DFT results

Y2MgO4 (#194)
functional: DFT-r2SCAN
E_f: -3.5 eV per atom